Simulation summary

formula	system	functional	remark	calculated band gap (counting any defect levels) [eV]
cubic zinc-blende AlN with 12.5% of the cations substituted by Zn and 12.5% by Zr	stress-free, one quasi-random Al36Zn6Zr6N48 cell	HSE06 on r²SCAN+rVV10 geometries	this method missed its lab check	3.05